Calculated properties

## Ti2VCN2 in Immm, (010) surface, 8.3 Å film
GGA-PBEsol results
density of states within about 0.2 eV of the Fermi energy: 0.382 states/eV per atom

## ZnSiN2 in #156, (11-20) slab, 9.1 Å thick
r²SCAN+rVV10 results
electron affinity (EA): 3.85 eV